DFT results

Task: estimate the r²SCAN+U result for Cu3CaO4 (Pm-3n).
Answer: degree of cancellation of the positive thermal expansivity contribution by negative-γ phonon modes at T = 300 K (Hubbard-corrected r2SCAN) 0.00 %, r2SCAN+U full-QHA orientation-averaged linear expansion coefficient α_L(300 K) 8.9 ×10⁻⁶ K⁻¹ and thermoelastic relaxation strength at 300 K (r2SCAN+U) 10.38 parts per thousand

Task: estimate the r²SCAN+U result for Ni2IO6 (Pnnm).
Answer: degree of cancellation of the positive thermal expansivity contribution by negative-γ phonon modes at T = 300 K (Hubbard-corrected r2SCAN) 0.00 %, r2SCAN+U full-QHA orientation-averaged linear expansion coefficient α_L(300 K) 10.2 ×10⁻⁶ K⁻¹ and product of the modulus of elasticity E and the squared mean coefficient of linear thermal expansion at 300 K from r2SCAN with a Hubbard U correction 16.0 J/(m³ K²)